Compound	Symmetry	Functional	First-shell ⟨d⟩ at the Sc site [Å]
Sc3Ru2Zn4	C2/m, #12	r2SCAN meta-GGA	2.933